DFT results

When a 2D form of BiSbS3 is calculated with GLLB-SC, the theoretical band-gap energy is 1.43 eV. When θ-alumina (100) (5.8 Å film) is calculated with PBEsol, the theoretical band-gap energy is 4.06 eV. When bulk Al2O3 (θ, C2/m) is measured, the band gap is 7.4 eV. When a (11-20)-oriented slab of AsP (about 9 Å thick) is calculated with r²SCAN, the theoretical band-gap energy is 0.31 eV. We ran LDA on the potassium lithium arsenide K2LiAs (Cmcm, no. 63) and found that its theoretical band-gap energy is 0.81 eV. We ran HSE06@PBE on a sheet of PbFBr (P4/nmm) (2 layers) and found that its theoretical band-gap energy is 3.70 eV. We ran HSE06@PBE on quartz-type germanium dioxide (0001) (15.2 Å film) and found that its theoretical band-gap energy is 5.37 eV. As measured, bulk GeO2 (hexagonal, quartz type, P3121) has a band gap of 6.6 eV. When a sheet of Sb4Te5S is calculated with PBE0@PBE, the theoretical band-gap energy is 1.88 eV. When the (10-11) surface of α-Ga2O3 (R-3c) (6.3 Å film) is calculated with PBE, the theoretical band-gap energy is 2.39 eV. As measured, bulk Ga2O3 (α, corundum, R-3c) has a band gap of 5.1 eV. We ran vdW-DF-cx on diamond (carbon) and found that its theoretical band-gap energy is 4.24 eV. Measurements on it find a band gap of 5.3 eV (diamond, 0 K). We ran PBE on the (11-20) surface of titanium chromium carbide TiCrC2 (R-3m, no. 166) (5.9 Å film) (remark: doubtful) and found that its theoretical band-gap energy is 0.00 eV. We ran r2SCAN+rVV10 on MgGe5O6 (Pmm2, no. 25) and found that its theoretical band-gap energy is 0.78 eV. We ran GW (G0W0@PBEsol) on NaLi3F4 (Pm-3m) and found that its theoretical band-gap energy is 12.25 eV. We ran PBE0@PBE on In2GaAlAs3P (010) (Cm, no. 8) (8.2 Å film) and found that its theoretical band-gap energy is 2.44 eV. We ran PBE on a (110)-oriented slab of Co-Fe compound CoFe (about 8 Å thick, with Ga for the outermost Fe) and found that its theoretical band-gap energy is 0.00 eV. When Zn2SiGeN4 (Pc) is calculated with HSE06, the theoretical band-gap energy is 4.36 eV. When the hafnium titanium oxide Hf3TiO8 (Immm, no. 71) is calculated with PBEsol, the theoretical band-gap energy is 2.64 eV.